First-principles data

K$_{2}$SnBi (Pbcm), cell edges c, a, b in order of increasing length; r²SCAN (remark: without dispersion, so weakly bound layers or chains may lie too far apart); cell parameter a 6.828 Å; unit-cell parameter b 13.455 Å; lattice parameter c 6.531 Å
wurtzite GaN with Zn on 12.5% of the cation sites and Ti on 12.5% of the cation sites, stress-free, one quasi-random Ga36Zn6Ti6N48 cell; LDA (remark: not checked against measurements); a-axis lattice constant 3.177 Å; lattice constant c 5.135 Å
Ba-substituted perovskite SrTiO$_{3}$ (1 Ba on Sr sites per 4 formula units), (110) film clamped to the lattice of SrRuO3, space group Pm, pseudocubic axes a ≤ b; r2SCAN+rVV10 (remark: not checked against measurements; functionals give different space groups; for one orientation of the dopants); a-axis lattice constant 3.923 Å; unit cell parameter b 3.923 Å; lattice parameter c 3.910 Å; formula-unit volume 60.17 Å^3; average M–X–M angle between connected octahedra 175.6 deg; greatest deviation of any interaxial angle from 90° 0.4 deg
L12 ScGa$_{3}$; r²SCAN; cell parameter a 4.0733 Å; vs measured: a = 4.095 Å (AuCu3 type)
auricupride (Cu$_{3}$Au); PBEsol; cell parameter a 3.713 Å; vs measured: a = 3.748 Å (L1_2, 298 K)
vacancy-compensated Ga-doped rocksalt Zn$_{0.67}$Mg$_{0.33}$O (Ga on 12.5% and vacancies on 6.25% of all cation sites), stress-free, Zn$_{23}$Mg$_{16}$Ga$_{6}$O$_{48}$ SQS supercell, one configuration; r²SCAN (remark: not checked against measurements); a-axis lattice constant 4.229 Å
perovskite CaTiO3 with 2 interstitial H and 1 Ca vacancy in 8 formula units, lowest arrangement found, stress-free, space group P1, pseudocubic axes a ≤ b ≤ c; r2SCAN+rVV10 (remark: not checked against measurements); a-axis lattice constant 3.803 Å; unit cell parameter b 3.805 Å; lattice parameter c 3.831 Å; formula-unit volume 55.43 Å^3; average M–X–M angle between connected octahedra 152.8 deg; greatest deviation of any interaxial angle from 90° 0.8 deg
HfO$_{2}$ (polar orthorhombic Pca2₁) doped with Er on 6.25% of the cation sublattice and charge-balanced by vacancies on 1.56% of O sites, (111) film, +2% biaxial strain, one Hf$_{30}$Er$_{2}$O$_{63}$ SQS; PBEsol (remark: not checked against measurements); a-axis lattice constant 5.281 Å; b-axis lattice parameter 5.075 Å; lattice constant c 5.103 Å